HfSSe (P3m1), neutral Se-on-S antisite, under +1.5% of biaxial strain in the (0001) plane, 27-atom cell, from the pure elements | DFT-r2SCAN (remark: doubtful: it includes the strain energy of another functional's geometry) | defect formation energy 0.45 eV
Ca2NBr (R-3m), neutral Br_i defect, under +2.25% of biaxial strain in the (0001) plane (on the ordered crystal's own axes), 28-atom cell, from the pure elements | DFT (LDA) (remark: doubtful: it includes the strain energy of another functional's geometry) | defect formation energy 1.57 eV
Co2NiSi6 (C2/m), neutral H_i defect, 36-atom cell, from the pure elements | DFT-r2SCAN (remark: doubtful: it includes the strain energy of another functional's geometry) | defect formation energy 0.95 eV
NbRe3S4Te4 (R3m), neutral S-on-Re antisite, 24-atom cell, from the pure elements | DFT-PBEsol | defect formation energy 2.56 eV